Simulation summary

## monoclinic WMoSi$_{4}$ (C2/m, no. 12), (100) surface, 3.9-Å-thick slab
PBE results
remark: doubtful: it includes the strain energy of another functional's geometry
surface energy σ: 2.5 J m⁻²